Simulation summary

Formula & Case & Method & Remark & Reaction enthalpy at 298 K [eV] \\
\hline
reaction 2 Ru(acac)2(CO)2(g) + 9 SiH2Cl2(g) → Ru2Si3(s) + 6 SiCl2(g) + 6 C2H2(g) + 12 CO(g) + 14 H2(g) + 6 HCl(g) & acac: acetylacetonate & ωB97M(2) with measured sublimation enthalpies and rev-vdW-DF2's formation energy of the solid & the same calculation in ωB97M-V missed its lab check & 34.76 \\